| Formula | Symmetry | System | Method | Result |
|---|---|---|---|---|
| RuMo2NbN4 | P3m1 | point defect Ru_Mo^0 (site 2 of 2), 32-site supercell | SG4 | average DOS within approximately ±0.4 eV of the Fermi level 0.541 states/eV per atom |
| RhMg2Sr | Cmcm | point defect In_Mg, sublattice concentration 1/16 | HSEsol | average DOS within approximately ±0.4 eV of the Fermi level 0.420 states/eV per atom |
| theta-TaN | - | point defect K_Ta, sublattice concentration 1/18 | hybrid DFT (HSE06) | average DOS within approximately ±0.4 eV of the Fermi level 0.204 states/eV per atom |
| Hf2WGa2 | P4/mbm | neutral W-on-Hf antisite, 30-atom cell | DFT (LDA) | average DOS within approximately ±0.4 eV of the Fermi level 0.506 states/eV per atom |
| Y3Si2 | P4/mbm | point defect V_Y^0 (6-fold site), 30-site supercell | r2SCAN+rVV10 | average DOS within approximately ±0.4 eV of the Fermi level 0.649 states/eV per atom |
| A15 IrV3 | - | - | DFT-PBEsol | average DOS within approximately ±0.4 eV of the Fermi level 0.804 states/eV per atom |
| Sc8Si3Te4Se | R-3m | point defect V_Sc^0 (next to 1 Se, 2 Si and 3 Te), 32-site supercell | r2SCAN+SOC | average DOS within approximately ±0.4 eV of the Fermi level 0.258 states/eV per atom |
| MnFe3B4 | Pmm2 | Zn substituting for Fe (site 3 of 3), 1 in 12 | DFT (r2SCAN) | average DOS within approximately ±0.4 eV of the Fermi level 0.414 states/eV per atom; spin polarization around the Fermi energy -33.11 %; M_tot per cell 30.55 μ_B; max. atomic spin moment ms 2.432 μ_B |